Tc on Ga's site in wurtzite GaN (space group P63mc) (charge +1, spin 1/2, about Cs symmetry) was studied in DD-PBE0 on HSE06 geometries, where its net unpaired spin on all gallium atoms combined equals 0.07 electrons, its net unpaired spin on all nitrogen atoms combined equals 0.16 electrons and its net unpaired spin on all technetium atoms combined equals 0.77 electrons.
A nearest-neighbor Zn_{Ga}–Zn_{Ga} pair in β-Ga₂O₃ (space group C2/m) (q = -1, S = 1/2, at the Ga site with 4 O neighbors (avg. 1.84 Å) and the Ga site with 4 O neighbors (avg. 1.84 Å), approximately Cs symmetry) was studied in hybrid DFT (HSE06), where its net unpaired spin on all gallium atoms combined equals -0.01 electrons, its net unpaired spin on all oxygen atoms combined equals 1.00 electrons and its net unpaired spin on all zinc atoms combined equals 0.01 electrons.
Within r2SCAN on HSE06 geometries, Li on Zn's site next to Li on Zn's site in InGaZnO4 (space group P2/m) (Ga and Zn ordered in rows, charge -1, spin 1/2, about Cs symmetry) is found to have a net unpaired spin on all gallium atoms combined of -0.02 electrons, a net unpaired spin on all indium atoms combined of 0.00 electrons, a net unpaired spin on all lithium atoms combined of -0.01 electrons, a net unpaired spin on all oxygen atoms combined of 1.02 electrons and a net unpaired spin on all zinc atoms combined of 0.01 electrons.